Computed values

| Crystal | Symmetry | Case | Method | Computed band gap [eV] |
|---|---|---|---|---|
| La2YAg | I4/mmm | - | HSE12 | 0.0 |
| Pb2SnSTeSe | Cmcm | - | r2SCAN+rVV10 | 0.4 |
| CuPo | F-43m | - | AM05 | 0.0 |
| BaRuNi3O8 | R-3m | - | HSE | 1.7 |
| AgAuCl4 | C2/m | uniaxially strained by +4.5% along [001] | r2SCANh | 1.5 |
| NaSrHfNbO6 | P4/nmm | - | HSE | 2.4 |
| AlSH | P1 | - | mBEEF | 2.5 |
| Pt7Cu | Fm-3m | +3% biaxial strain in (001), no Poisson relaxation | rMS-RPBEl | 0.0 |
| TlLi2BiCl6 | R-3 | - | HSE | 4.3 |
| C4N4O4Sn | P2_1/c | - | rVV10 | 3.5 |
| Zn4GeTeSe4 | I4/m | - | GGA-PBEsol | 0.0 |
| RbKLu2P2O | I4mm | lattice parameters set to RbKSc2P2O values | HSE | 0.9 |